Simulation summary

Compound & Symmetry & Case & Theory & Result \\
\hline
Zn$_2$Cd$_3$SSe$_4$ & Imm2 & +1.5% biaxial strain in (001), no Poisson relaxation & GGA-PBEsol & elastic strain energy 4.221 meV/atom; direction-averaged in-plane stress σ$_{ip}$ (positive for tension) 1.747 GPa \\
Hf$_3$Ge$_3$N$_8$ & R-3m & (11-20) plane strained biaxially by -3% & r2SCAN meta-GGA & elastic strain energy 25.47 meV/atom; direction-averaged in-plane stress σ$_{ip}$ (positive for tension) -11.37 GPa \\
K$_2$CaIBr$_3$ & Cm & uniaxial strain ∥ [010]: +2% & r2SCAN meta-GGA & elastic strain energy 1.302 meV/atom; applied uniaxial stress (σ > 0 for tension) 0.592 GPa \\
Be$_2$Hg$_2$ZnS$_5$ & I-4m2 & uniaxial strain ∥ [110]: -3.6% & PET-MAD-S 1.6 (machine-learned potential) & elastic strain energy 4.441 meV/atom; applied uniaxial stress (σ > 0 for tension) -1.959 GPa \\
L21 TaFe$_2$Al & - & (110) plane strained biaxially by +1.6% & MS2 & elastic strain energy 8.442 meV/atom; direction-averaged in-plane stress σ$_{ip}$ (positive for tension) 7.653 GPa \\
InGa2Al3Sb6 & P3m1 & +1% biaxial strain in the (11-20) plane & DFT-LDA & elastic strain energy 2.023 meV/atom; direction-averaged in-plane stress σ$_{ip}$ (positive for tension) 1.067 GPa \\
Si$_4$GeSn$_3$ & Cm & uniaxial strain ∥ [100]: -1% & r2SCAN meta-GGA & elastic strain energy 0.927 meV/atom; applied uniaxial stress (σ > 0 for tension) -1.172 GPa \\
2H-SnS$_2$ & P-3m1 & (10-10) plane strained biaxially by -1.6% & r2SCAN+D3(BJ) & elastic strain energy 3.306 meV/atom; direction-averaged in-plane stress σ$_{ip}$ (positive for tension) -1.496 GPa \\
KBr$_2$ & C2/m & (100) plane strained biaxially by +1.5% & GGA-PBEsol & elastic strain energy 0.656 meV/atom; direction-averaged in-plane stress σ$_{ip}$ (positive for tension) 0.181 GPa \\
ZrTiTa$_2$Mo$_6$ & Amm2 & -1.5% biaxial strain in (001), no Poisson relaxation & EAM (force field) & elastic strain energy 12.33 meV/atom; direction-averaged in-plane stress σ$_{ip}$ (positive for tension) -8.222 GPa \\
MgCdGe$_2$P$_3$As & P1 & uniaxial strain ∥ [010]: +1.5% & PET-OMAD-S (machine-learned potential) & elastic strain energy 0.988 meV/atom; applied uniaxial stress (σ > 0 for tension) 0.920 GPa \\
Ba$_3$Sr$_4$O$_7$ & Immm & -3.6% [001] uniaxial strain, lateral dimensions fixed & SevenNet-0 (machine-learned potential) & elastic strain energy 10.06 meV/atom; applied uniaxial stress (σ > 0 for tension) -4.717 GPa \\
Cu & - & +2% [110] uniaxial strain, lateral dimensions fixed & PET-OMat-S (machine-learned potential) & elastic strain energy 3.134 meV/atom; applied uniaxial stress (σ > 0 for tension) 4.079 GPa \\
AlGa2NAs2 & Imm2 & +2.25% uniaxial strain along [100] & GGA-PBEsol & elastic strain energy 4.029 meV/atom; applied uniaxial stress (σ > 0 for tension) 3.206 GPa \\
Al$_6$P$_3$AsSb$_2$ & P3m1 & uniaxial strain ∥ [0001]: +1% & GGA-PBEsol & elastic strain energy 0.914 meV/atom; applied uniaxial stress (σ > 0 for tension) 1.286 GPa \\
InGa$_2$AlAs$_4$ & Pmm2 & (100) plane strained biaxially by +0.8% & r2SCAN meta-GGA & elastic strain energy 1.420 meV/atom; direction-averaged in-plane stress σ$_{ip}$ (positive for tension) 1.168 GPa \\